Calculated properties

rhombohedral Zr₃Hf₄C₇ (space group R3m), neutral V_Hf (site 2 of 4), 42-atom simulation cell, with respect to the elemental phases | PET-MAD-S 1.6 (machine-learned potential) | defect formation enthalpy ΔHf 9.38 eV
rhombohedral Y₅CN₄ (space group R3̄m), neutral V_Y (site 2 of 3), 30-atom simulation cell, with respect to the elemental phases | r²SCAN | defect formation enthalpy ΔHf 8.40 eV
Sn6GeO8 (space group P63mc), neutral O vacancy (site 1 of 4), 30-atom cell, from the pure elements | LDA (remark: doubtful: it includes the strain energy of another functional's geometry) | defect formation enthalpy ΔHf 4.17 eV
cubic Pd₁₂W (space group Im3̄), neutral W_Pd, W-rich limit, 26-atom supercell | r²SCAN | defect formation enthalpy ΔHf 0.30 eV
tetragonal Ga₃Pd₄Ca₂Sb (space group P4̄m2), neutral Ca_Pd (site 1 of 3), 30-atom simulation cell, with respect to the elemental phases | GGA-PBEsol | defect formation enthalpy ΔHf 1.79 eV
tetragonal NiPt₄Co₃ (space group I4/mmm), neutral V_Co (next to 4 Ni and 8 Pt), 32-atom simulation cell, with respect to the elemental phases | r2SCAN+rVV10 | defect formation enthalpy ΔHf 1.21 eV
CaLaCo4 (space group F-43m), neutral Ca vacancy, 24-atom cell, from the pure elements | HSE (remark: doubtful: it includes the strain energy of another functional's geometry) | defect formation enthalpy ΔHf -3.38 eV
Pd6CuGa (space group P4/mmm), neutral Pd vacancy (site 1 of 2), 32-atom cell, from the pure elements | MACE-MPA-0 (machine-learned potential) | defect formation enthalpy ΔHf 1.07 eV
CaSb₂F₁₂, neutral V_F (site 1 of 6) in a sheet, 30-atom simulation cell, with respect to the elemental phases | HSE (remark: doubtful: it includes the strain energy of another functional's geometry) | defect formation enthalpy ΔHf 3.83 eV
trigonal Pt₃Sn₂S₃Se₇ (space group P3m1), neutral S_Se (site 3 of 7), 45-atom simulation cell, with respect to the elemental phases | r2SCAN+rVV10 | defect formation enthalpy ΔHf -0.28 eV
cubic SnAg₇ (space group Fm3̄m), neutral V_Sn, Sn-rich limit, 32-atom supercell | r2SCAN+rVV10+SOC | defect formation enthalpy ΔHf 1.21 eV
monoclinic Ba₂GeNAs (space group P2₁/m), neutral V_Ba (3-fold site), 40-atom simulation cell, with respect to the elemental phases | PET-OMAD-S (machine-learned potential) | defect formation enthalpy ΔHf 3.42 eV